At the r2SCAN+rVV10 level, amorphous Si35.1Ba8.2O13N43.6 (remark: a learned potential made the glass; this method failed its lab check; its conductivities tend to be low) shows a κAF at room temperature of 0.813 W m-1 K-1 and a thermal diffusivity a (T = 300 K) of 0.438 mm²/s.
At the r2SCAN+rVV10 level, amorphous HZO (Zr:Hf = 83:17) (remark: a learned potential made the glass; this method failed its lab check; its conductivities tend to be low) shows a κAF at room temperature of 0.964 W m-1 K-1 and a thermal diffusivity a (T = 300 K) of 0.384 mm²/s.
According to r2SCAN+rVV10, amorphous Nb-La-Bi-Si-O (cation ratio Nb:La:Bi:Si = 65:18:12:5) (remark: a learned potential made the glass; this method failed its lab check; its conductivities tend to be low) has a κAF at room temperature of 0.680 W m-1 K-1 and a thermal diffusivity a (T = 300 K) of 0.316 mm²/s.
According to r2SCAN+rVV10, amorphous germanium-tellurium-selenium (25 at.% Ge, 40 at.% Te and 35 at.% Se) (remark: a learned potential made the glass; this method failed its lab check; its conductivities tend to be low) has a κAF at room temperature of 0.125 W m-1 K-1 and a thermal diffusivity a (T = 300 K) of 0.105 mm²/s.
At the r2SCAN+rVV10 level, amorphous IGTO (Sn:In:Ga = 71:20:9) (remark: a learned potential made the glass; this method failed its lab check; its conductivities tend to be low) shows a κAF at room temperature of 0.821 W m-1 K-1 and a thermal diffusivity a (T = 300 K) of 0.331 mm²/s.
According to r2SCAN+rVV10, amorphous Ta-Al-Zr-Hf-O (cation ratio Ta:Al:Zr:Hf = 43:23:18:16) (remark: a learned potential made the glass; this method failed its lab check; its conductivities tend to be low) has a κAF at room temperature of 0.749 W m-1 K-1 and a thermal diffusivity a (T = 300 K) of 0.319 mm²/s.
According to r2SCAN+rVV10, amorphous Hf-Al-La-Zr-O (cation ratio Hf:Al:La:Zr = 42:22:19:17) (remark: a learned potential made the glass; this method failed its lab check; its conductivities tend to be low) has a κAF at room temperature of 0.830 W m-1 K-1 and a thermal diffusivity a (T = 300 K) of 0.340 mm²/s.
According to r2SCAN+rVV10, amorphous IGZO (In:Ga:Zn = 56:24:20) (remark: a learned potential made the glass; this method failed its lab check; its conductivities tend to be low) has a κAF at room temperature of 0.781 W m-1 K-1 and a thermal diffusivity a (T = 300 K) of 0.309 mm²/s.
According to r2SCAN+rVV10, amorphous W-Pb-Te-O (cation ratio W:Pb:Te = 40:22:38) (remark: a learned potential made the glass; this method failed its lab check; its conductivities tend to be low) has a κAF at room temperature of 0.418 W m-1 K-1 and a thermal diffusivity a (T = 300 K) of 0.213 mm²/s.
At the r2SCAN+rVV10 level, amorphous silicon-arsenic-antimony-selenium (9 at.% Si, 44 at.% As, 17 at.% Sb and 30 at.% Se) (remark: a learned potential made the glass; this method failed its lab check; its conductivities tend to be low) shows a κAF at room temperature of 0.148 W m-1 K-1 and a thermal diffusivity a (T = 300 K) of 0.107 mm²/s.
At the r2SCAN+rVV10 level, amorphous Si-Al-B-O (cation ratio Si:Al:B = 65:21:14) (remark: a learned potential made the glass; the cells have voids; this method failed its lab check; its conductivities tend to be low) shows a κAF at room temperature of 0.872 W m-1 K-1 and a thermal diffusivity a (T = 300 K) of 0.502 mm²/s.
According to r2SCAN+rVV10, amorphous Si27.7Al8.8O53.4N10.2 (remark: a learned potential made the glass; this method failed its lab check; its conductivities tend to be low) has a κAF at room temperature of 1.02 W m-1 K-1 and a thermal diffusivity a (T = 300 K) of 0.530 mm²/s.
At the r2SCAN+rVV10 level, amorphous Sr-Al-Si-O (cation ratio Sr:Al:Si = 40:30:30) (remark: a learned potential made the glass; this method failed its lab check; its conductivities tend to be low) shows a κAF at room temperature of 0.662 W m-1 K-1 and a thermal diffusivity a (T = 300 K) of 0.334 mm²/s.
At the r2SCAN+rVV10 level, amorphous Si56Ge36Ca8 oxide (remark: a learned potential made the glass; this method failed its lab check; its conductivities tend to be low) shows a κAF at room temperature of 0.718 W m-1 K-1 and a thermal diffusivity a (T = 300 K) of 0.397 mm²/s.
According to r2SCAN+rVV10, amorphous silicon-tellurium (35 at.% Si and 65 at.% Te) (remark: a learned potential made the glass; this method failed its lab check; its conductivities tend to be low) has a κAF at room temperature of 0.122 W m-1 K-1 and a thermal diffusivity a (T = 300 K) of 0.113 mm²/s.
At the r2SCAN+rVV10 level, amorphous Ta-La-O (cation ratio Ta:La = 63:37) (remark: a learned potential made the glass; this method failed its lab check; its conductivities tend to be low) shows a κAF at room temperature of 0.671 W m-1 K-1 and a thermal diffusivity a (T = 300 K) of 0.303 mm²/s.